First-principles data

Ta6RhSn [Pm-3]; r²SCAN; N(E<sub>F</sub>) including spin-orbit coupling 0.96 per eV per atom